Calculated properties

- zircon-type ZrSiO4, point defect Va_{O}, net spin 1 μB at charge +1 and 0 μB at charge 0: HISS (remark: one charge is never the lowest (negative U); such values missed their lab check) vertical emission energy for recombination of a conduction band electron with the defect in charge state +1 2.18 eV, vertical absorption energy for exciting an electron from the defect at charge 0 to the conduction band 5.13 eV, E_em for hole capture at q = 0 (vertical, if radiative) 2.29 eV, vertical photoionisation energy for hole release from charge state +1 5.24 eV
- w-AlN, point defect N_{i}, net spin 1 μB at charge 0 and 0 μB at charge -1: DFT (r2SCAN) (remark: such values missed their lab check) Franck–Condon energy E_FC in final charge state 0, from the ground-state geometry of initial charge state -1 1.16 eV, HR factor, q = 0, starting at the q = -1 geometry 27, accepting-mode phonon energy ħΩ for charge state 0, along the 0/-1 configuration coordinate 38 meV, Franck–Condon energy E_FC in final charge state -1, from the ground-state geometry of initial charge state 0 1.25 eV, HR factor, q = -1, starting at the q = 0 geometry 19, accepting-mode phonon energy ħΩ for charge state -1, along the 0/-1 configuration coordinate 60 meV
- Mo(acac)3 adsorbed on Mo(110) precovered with 8.0 CO per nm², 1.75 nm² cell, acac: acetylacetonate: r2SCAN+rVV10//rev-vdW-DF2 (remark: the same calculation in rev-vdW-DF2 missed its lab check on clean surfaces) adsorption energy, with more negative values meaning stronger binding -3.27 eV, E_ads − E_ads(clean surface), positive if weaker 4.02 eV
- Ti5Si3 [P6_3/mcm, hexagonal], Br_{i} diffusion: r2SCAN+rVV10 on rescaled r2SCAN geometries (remark: not checked against measurements) diffusion barrier along [001] without ZPE correction 2.86 eV, diffusion barrier along [001] with r2SCAN zero-point correction 2.86 eV
- a-Sc2O3, one Ne atom, at one cell's bottleneck, in a ring of 3 Sc and 3 O atoms, centred 1.8 Å from the nearest atom of the undisturbed glass, closest contact Ne to O 2.15 Å: transition-state theory on r2SCAN+rVV10 (remark: not checked against measurements; a learned potential made the glass; uncertain by an order of magnitude or more; a real film may be far more permeable) cell-specific log10 permeability (mol/(m s Pa), dilute gas, T = 25 °C) -62.8, cell-specific log10 permeability (mol/(m s Pa), dilute gas, T = 200 °C) -44.8, cell-specific log10 permeability (mol/(m s Pa), dilute gas, T = 400 °C) -35.7
- SiH3SiH2 adsorbed on Rh(211) precovered with 1.7 hfac per nm², 1.78 nm² cell, hfac: hexafluoroacetylacetonate: rev-vdW-DF2 (remark: the layer rearranges into a higher form than its reference, and a lower one may exist; an adsorbate has partly split; an adsorbed state may be short-lived; the layer has a lower arrangement that the search missed; the search may have missed a lower arrangement of the layer) shortest adsorbate-to-substrate Si–Rh bond distance 2.29 Å, shortest adsorbate-to-substrate H–Rh bond distance 1.64 Å, maximum Si–H bond distance in the adsorbate 1.87 Å, Si-Si bond length of the adsorbed species 2.88 Å
- isolated system of one neutral lanthanum atom and one neutral lead atom, lowest electronic state found, classical scattering by the repulsive part of the potential, by centre-of-mass energy: scalar-relativistic LDA (remark: not checked against measurements) σ_MT(E = 100 eV) 6.36 Å², σ_MT(E = 300 eV) 4.07 Å², σ_MT(E = 1000 eV) 2.35 Å², σ_MT(E = 3000 eV) 1.32 Å²
- bare β-Si3N4(0001), reaction SiH3* → SiH2* + H* (further dissociation; following SiH3(NiPr2) → SiH3* + NiPr2*; the grafted Si is bonded to one N of the surface), 1.50 nm² cell: rev-vdW-DF2//r2SCAN+rVV10 (remark: not checked against measurements) energy barrier 0.36 eV, energy barrier in the reverse direction 0.17 eV
- GaN(0001), with NH2 on three in four of the top Ga atoms and NH3 on the rest, after adsorbing 7.6 HF per nm², 1.05 nm² cell: r2SCAN+rVV10 (remark: from a provisional projection; the polar slab has an unscreened field) bond-averaged F-Ga ICOHP for added F atoms with Ga coordination number 1 -6.42 eV, mean F-Ga bond order (ICOBI) for added F bonded to 1 Ga 0.57
- reactant complex (RC) of the protolysis ZrCl2F2(g) + HF(g) → ZrClF3(g) + HCl(g), singlet: PW6B95-D3(BJ)//ωB97X-D3(BJ) (remark: not checked against measurements) enthalpy at 298 K with respect to the infinitely separated reactants -30.1 kJ/mol
- substrate-free (11-20) slab of 8 cation planes cut from hexagonal La2O3 (space group P-3m1), indexed on a 3.9 × 3.9 × 6.1 Å cell, with 2 H2O taken up on each face per 41 Å² cell: r2SCAN on r2SCAN+rVV10 geometries (remark: the same calculation in r2SCAN+rVV10 missed its lab check) surface formation energy (mean of both faces, relative to the crystal and free H2O at 0 K) -0.11 J m⁻², energy of adsorption on the initially bare film, per H2O (negative when energetically favoured) -1.599 eV
- amorphous oxide of Ga and Zn in the atomic ratio 1:1, Ga atom (bonded to 4 O; 3.77 Å from the defect) at an O vacancy (charge 0; the missing O was bonded to 1 Ga and 2 Zn; nearest metals Ga at 1.5 Å, Zn at 1.6 Å, Zn at 1.7 Å, Zn at 3.5 Å and Zn at 3.6 Å): HSE06 on r2SCAN geometries (remark: such values missed their lab check; a learned potential made the glass) ⁷¹Ga C_Q -14.9 MHz
- amorphous In-Zn oxide (In:Zn = 1:5), O atom (bonded to 1 In and 3 Zn; 2.86 Å from the defect) at interstitial H (charge -1; as a hydroxyl; nearest metals Zn at 2.3 Å, Zn at 2.3 Å, Zn at 2.5 Å, Zn at 2.5 Å and In at 2.6 Å): LAK on r2SCAN geometries (remark: such values missed their lab check; a learned potential made the glass; it may ionize in a larger cell; metals trap two of the electrons, and in HSE06 such forms are almost never as stable as charge +1) ¹⁷O quadrupole coupling constant (C_Q) 2.52 MHz
- uncovered (111) face of copper, surface Cu atom (bonded to H and 9 Cu, and to B of the adsorbate; 0.1 Å above the adsorbate-free surface's top heavy atom) beside the adsorbed product of the step B2H6 → H* + B2H5* (B2H6 dissociates at its B-H bond), coverage 1.14 per nm²: RPBE ΔSCF on r2SCAN+rVV10 geometries (remark: its lab check passed, but had no case like this; the product may have lower forms) Cu 2p3/2 core-level binding energy relative to E_F (calibrated against one experimental peak) 932.88 eV, Cu 2p3/2 binding energy shift relative to the substrate peak 0.07 eV
- monoclinic HfO2, F_{i}–Nb_{Hf}, charge +1, spin 1/2, about C1 symmetry, nucleus: F with 2 O at 2.09 to 2.34 Å and 3 Hf at 2.23 to 2.42 Å, part of the defect, 2.09 Å from the atom with the most spin: r2SCAN on HSE06 geometries ∫(ρ↑ − ρ↓) dV over the atom's Voronoi cell 0.096 electrons
- Al3Cu2 [P-3m1, trigonal], self-supporting film (orientation (11-20), thickness 0.61 nm), 3 atomic layers, 300 K, current along [1-100]: PBEsol on rescaled r2SCAN geometries (remark: not checked against measurements) ballistic-limit G/W 5.93 G₀/nm, specific ballistic conductance G_b/A 0.748 ×10¹⁵ S/m², area-normalized ballistic conductance relative to bulk 1.26, bulk-normalized conductivity (CRTA, same τ as bulk) 1.13
- amorphous SiO2 with an OH coverage of 4.1 nm⁻², etch step (*O)2Si(OH)2 + HF(g) + NH3(g) → (*O)SiF(OH)2 + *OH + NH3(g) (HF breaking the Si-O back bond, with NH3 as the proton's relay), at a site where one Si atom starts bonded to O at 1.60, O at 1.63, O at 1.64, O at 1.64 Å, 1.45 nm² cell: ωB97M-V//r2SCAN+rVV10 with a CCSD(T) cluster correction (remark: r2SCAN+rVV10 missed its lab check on barriers; a higher saddle may lie on the way; one patch of a glass that a learned potential made; one site of one small amorphous model; the saddle covers only a later part of the step; the saddle covers only part of the step; the surface is metastable, as it has a lower form) reverse activation barrier relative to the adsorbed products 0.19 eV
- h-BN, Mg_{B}–B_{N}, at the measured lattice, charge -1, atom: N with 2 B at 1.39 to 1.40 Å and 1 Mg at 1.93 Å, 1.6 Å from the defect: r2SCAN ΔSCF (remark: such values missed their lab check) N 1s BE shift vs. pristine crystal -2.89 eV, initial-state contribution to the N 1s core-level shift relative to the perfect crystal -2.66 eV, final-state contribution to the N 1s core-level shift relative to the perfect crystal -0.23 eV
- gas-phase channel e⁻ + WOCl4·C4H8O → WOCl4⁺ + C4H8O + 2 e⁻, thf: tetrahydrofuran: B2GP-PLYP-D3(BJ)//ωB97X-D3(BJ) (remark: not checked against measurements) 0 K thermochemical limit for the reaction 11.33 eV
- amorphous In-Ga-Zn oxide (In:Ga:Zn = 1:1:2), O atom (bonded to 2 In and 1 Zn; 2.76 Å from the defect) at interstitial H (charge -1; as a hydroxyl; nearest metals Zn at 2.5 Å, Zn at 2.5 Å, Zn at 2.7 Å, Ga at 2.8 Å and In at 3.1 Å): LAK on r2SCAN geometries (remark: such values missed their lab check; a learned potential made the glass; it may ionize in a larger cell; metals trap two of the electrons, and in HSE06 such forms are almost never as stable as charge +1; includes a lasting rearrangement of the glass) ¹⁷O quadrupole coupling constant (C_Q) 3.85 MHz
- zinc-blende-type GaN alloyed with Sr and Ge at cation fractions of 16.7% and 16.7%, respectively, stress-free, one quasi-random Ga32Sr8Ge8N48 cell: r2SCAN+rVV10 (remark: not checked against measurements) lattice constant a 4.648 Å
- zinc-blende InP [F-43m], Pd on In's site, net spin 2 μB at charge +1 and 3 μB at charge 0: hybrid DFT (HSE06) (remark: the same atoms are lower as another defect; the spin is unsure; such barriers missed their lab check, and real ones can be far lower) E_b,n (classical, CC diagram, q = +1 before capture) 1.68 eV, Marcus-theory energy barrier to hole capture, initial charge 0 0.00 eV
- interstitial O near the interface of amorphous ZrO2 on amorphous Al2O3, 5.1 Å into the amorphous Al2O3 from interface 2, bonded to 2 O at charge +2, bonded to 3 Al at charge -2: HISS (remark: one site in one model; a metastable level in HSE06; the defect moves or rebonds away from this site; the same calculation in HSE06 missed its lab check) E(0/-1) − E_V, with E_V of amorphous ZrO2 2.77 eV
- B3 AlAs, point defect Cr_{Al}, net spin 3 μB at charge 0 and 4 μB at charge -1: DFT (r2SCAN) (remark: from an extrapolated curve; such barriers missed their lab check, and real ones can be far lower) E_b,n (classical, CC diagram, q = 0 before capture) 0.55 eV, classical activation energy for hole capture at charge -1, from the CC diagram 1.12 eV